Simulation summary

An arsenic atom occupying an aluminum lattice site (As_Al) in AlN (charge +1, spin 1/2, about Cs symmetry, nucleus: Al with 4 N at 1.88 to 1.90 Å, 8.01 Å from the atom with the most spin, mean of 2 alike) was studied in DD-PBE0 on HSE06 geometries (remark: this charge is never the stable one; rough, as it's sensitive to the k-mesh; the isotropic part lacks core polarization), where its isotropic ²⁷Al hyperfine coupling a equals 5.83 MHz and its axial ²⁷Al hyperfine coupling b (A∥ = a + 2b) equals 0.28 MHz.